First-principles data

CaCl2Cs2H2 (space group No. 123) | WC | m_e*: 1.07 mₑ